First-principles data

AuSbCl6 (space group P-1)
functional: r2SCAN+rVV10 shifted to the HSE06 gap
long-wavelength limit of the optical refractive index n$_{∞}$: 2.19
high-frequency dielectric constant: 4.78
index of refraction n for 589 nm light: 2.99
birefringence in the long-wavelength limit: 0.594
birefringence at 589 nm: 2.213
lowest photon energy with direct absorption coefficient α$_{dir}$ ≥ 1 μm⁻¹: 2.13 eV

CsRbGeF6 (space group P312)
functional: r2SCAN shifted to the HSE06 gap
long-wavelength limit of the optical refractive index n$_{∞}$: 1.37
high-frequency dielectric constant: 1.88
index of refraction n for 589 nm light: 1.38
birefringence in the long-wavelength limit: 0.007
birefringence at 589 nm: 0.007
V$_{d}$: 98

RhTlFr$_{2}$F$_{6}$ (space group Fm$\bar{3}$m, no. 225)
functional: r2SCAN shifted to the HSE06 gap
long-wavelength limit of the optical refractive index n$_{∞}$: 1.72
high-frequency dielectric constant: 2.97
index of refraction n for 589 nm light: 1.75
V$_{d}$: 38
lowest photon energy with direct absorption coefficient α$_{dir}$ ≥ 1 μm⁻¹: 4.41 eV
calculated offset of the absorption onset above the band gap: 0.09 eV

ordered K$_{0.5}$Na$_{0.5}$PbAs (space group P3m1, no. 156)
functional: r2SCAN shifted to the HSE06 gap with spin–orbit coupling
long-wavelength limit of the optical refractive index n$_{∞}$: 3.59
high-frequency dielectric constant: 12.9
index of refraction n for 589 nm light: 3.96
birefringence in the long-wavelength limit: 0.527
birefringence at 589 nm: 1.222
lowest photon energy with direct absorption coefficient α$_{dir}$ ≥ 1 μm⁻¹: 0.45 eV

Mg3ZnTe4 (space group P-43m)
functional: r2SCAN+rVV10 shifted to the HSE06 gap
long-wavelength limit of the optical refractive index n$_{∞}$: 2.37
high-frequency dielectric constant: 5.60
index of refraction n for 589 nm light: 2.53
V$_{d}$: 11
lowest photon energy with direct absorption coefficient α$_{dir}$ ≥ 1 μm⁻¹: 2.86 eV
calculated offset of the absorption onset above the band gap: 0.03 eV

Tl$_{3}$SbSe$_{3}$ (space group P2$_{1}$3, no. 198)
functional: r2SCAN+rVV10 shifted to the HSE06 gap
long-wavelength limit of the optical refractive index n$_{∞}$: 3.26
high-frequency dielectric constant: 10.6
index of refraction n for 589 nm light: 4.12
lowest photon energy with direct absorption coefficient α$_{dir}$ ≥ 1 μm⁻¹: 1.70 eV
calculated offset of the absorption onset above the band gap: 0.19 eV
lowest photon energy with direct absorption coefficient α$_{dir}$ ≥ 10 μm⁻¹: 2.18 eV

GaMnNd$_{3}$S$_{7}$ (space group P6$_{3}$, no. 173)
functional: r2SCAN shifted to the HSE06 gap
long-wavelength limit of the optical refractive index n$_{∞}$: 2.51
high-frequency dielectric constant: 6.30
index of refraction n for 589 nm light: 2.65
birefringence in the long-wavelength limit: 0.025
birefringence at 589 nm: 0.048
V$_{d}$: 12

ordered Na₀.₅Li₀.₅PrTe₂ (space group P2/m)
functional: r2SCAN+rVV10 shifted to the HSE06 gap
long-wavelength limit of the optical refractive index n$_{∞}$: 2.73
high-frequency dielectric constant: 7.46
index of refraction n for 589 nm light: 3.21
birefringence in the long-wavelength limit: 0.146
birefringence at 589 nm: 0.279
lowest photon energy with direct absorption coefficient α$_{dir}$ ≥ 1 μm⁻¹: 2.51 eV

RbP$_{4}$N$_{7}$ (space group Pnma, no. 62)
functional: r2SCAN shifted to the HSE06 gap
long-wavelength limit of the optical refractive index n$_{∞}$: 1.95
high-frequency dielectric constant: 3.80
index of refraction n for 589 nm light: 1.98
birefringence in the long-wavelength limit: 0.037
birefringence at 589 nm: 0.041
V$_{d}$: 48

Nb$_{7}$Mg$_{5}$La$_{3}$Ba$_{9}$O$_{36}$ (space group Pmm2, no. 25)
functional: r2SCAN shifted to the HSE06 gap
long-wavelength limit of the optical refractive index n$_{∞}$: 2.10
high-frequency dielectric constant: 4.43
index of refraction n for 589 nm light: 2.16
birefringence in the long-wavelength limit: 0.032
birefringence at 589 nm: 0.036
V$_{d}$: 29

UMnO$_{4}$ (space group Cmmm, no. 65)
functional: r2SCAN+U shifted to the HSE06 gap
long-wavelength limit of the optical refractive index n$_{∞}$: 2.34
high-frequency dielectric constant: 5.50
index of refraction n for 589 nm light: 2.85
birefringence in the long-wavelength limit: 0.145
birefringence at 589 nm: 0.575
lowest photon energy with direct absorption coefficient α$_{dir}$ ≥ 1 μm⁻¹: 2.01 eV

Fr2RbV3F12 (space group R-3)
functional: r2SCAN+U shifted to the HSE06 gap
long-wavelength limit of the optical refractive index n$_{∞}$: 1.54
high-frequency dielectric constant: 2.37
index of refraction n for 589 nm light: 1.56
birefringence in the long-wavelength limit: 0.045
birefringence at 589 nm: 0.039
V$_{d}$: 34